Simulation summary

Th(SeO3)2 (C2/c)
functional: r2SCAN+rVV10
remark: without LO-TO splitting
maximum zone-center phonon frequency (no LO-TO splitting): 850 cm⁻¹

monoclinic Li5CuO4 (C2/m)
functional: DD-r2SCANH with spin-orbit coupling
theoretical band gap: 3.57 eV

HfZrI6 (Pmm2)
functional: r2SCAN+rVV10
crystal density: 5.64 g/cm3
signed distance to the hull of all other phases (positive above): -1 meV per atom
cohesive energy per atom: 3.73 eV atom⁻¹

hexagonal YAuSn (P63mc)
functional: DFT-r2SCAN
crystal density: 9.51 g/cm3
cohesive energy per atom: 4.51 eV atom⁻¹
DOS at the Fermi level: 0.12 per eV per atom

Li6Mn4O7 (R3)
functional: DFT-r2SCAN
volume per atom: 10.5 A^3/atom

monoclinic calcium iodate (C2/c)
functional: DFT-r2SCAN
net magnetic moment μ: 0.00 μB per atom

tetragonal BaSi2S5 (I-42d)
functional: DFT-r2SCAN
volume per atom: 25.3 A^3/atom

TlCrF3 (I4/mcm)
functional: DFT-r2SCAN
volume per atom: 15.3 A^3/atom